Hf substituting for W in WCrCo2 (P4/mmm) (1 in 8) was studied in SevenNet-0 (machine-learned potential), where its substitution energy equals 0.01 eV. Within DFT-PBEsol, the W-Cr compound WCr3 (P4/mmm, No. 123) is found to have a density of states within about 0.4 eV of the Fermi level of 0.750 states/eV per atom, a spin polarisation near the Fermi level of -2.84 % and a largest spin moment on one atom of 0.275 μB. Within DFT-PBEsol, a sheet of HfS3 (hafnium sulfide) is found to have a highest zone-centre vibration of the computed cell of 501.8 cm⁻¹. Within MACE-MPA-0 (machine-learned potential), Pt_Au in Rb-Au-Bi compound Rb2AuBi (Cmcm, No. 63) (1 of 8 replaced) is found to have a substitution energy of 0.65 eV. Ge2Bi3SbTe8 (Pm, No. 6) was studied in r2SCAN+rVV10, where its volume equals 32.3 Å³/atom. Mn_As in beta-As2Te3 (R-3m, No. 166) (1 of 14 replaced) was studied in DFT-HSE06, where its computed widest gap near the Fermi level equals 0.580 eV, its computed gap between filled and empty levels equals 0.000 eV, its net spin moment of the cell equals 4 μB and its largest spin moment on one atom equals 4.413 μB. Measurements on undoped As2Te3 (C2/m) find a band gap of 1.0 eV (298 K). La8Bi2SbAs3Te2 (P-1, No. 2) was studied in DFT-r2SCAN, where its density of states within about 0.4 eV of the Fermi level equals 0.315 states/eV per atom and its energy of mixing from La4BiAs2Te and La4BiSb2Te in the P-1 structure equals 17.75 meV/atom. Within DFT-HSE06, TaRh6Pt5 (Cmmm) (remark: doubtful: it includes the strain energy of another functional's geometry) is found to have an energy of formation of -0.33 eV/atom. Within SOGGA, the (100) surface of Pt2CuAl (I4/mmm) (9.9 Å film) is found to have a density of states within about 0.2 eV of the Fermi level of 0.372 states/eV per atom. Neutral V_Ti in Sr2Ti2O5 (strontium titanium oxide) (P4/mmm, No. 123) (36-atom host supercell) was studied in HISS+SOC, where its density of states within about 0.4 eV of the Fermi level equals 0.163 states/eV per atom. Co5Se8 (cobalt selenide) (F-43m, No. 216) was studied in DFT-r2SCAN, where its volume equals 18.2 Å³/atom. Within optB88-vdW, a (10-10) film of Mg5Cu (about 9 Å thick ({11-20} on the underlying hexagonal axes)) is found to have a computed band gap of 0.00 eV. Ag_Ru in pyrite-type RuO2 (1 of 8 replaced) was studied in DFT-PBEsol, where its substitution energy equals 2.93 eV. The (100) face of Hf-Pt compound HfPt7 (I4/mmm, No. 139) (film 5.9 angstroms in thickness) was studied in DFT-r2SCAN, where its density of states within about 0.2 eV of the Fermi level equals 0.977 states/eV per atom. Within DFT-r2SCAN, the (0001) face of Ti-Zn compound TiZn3 (P6_3/mmc, No. 194) (film 6.4 angstroms in thickness) is found to have a work function of 4.24 eV. Zr2TiGa2 (P4/mbm) was studied in DFT-PBEsol, where its energy of formation equals -0.55 eV/atom.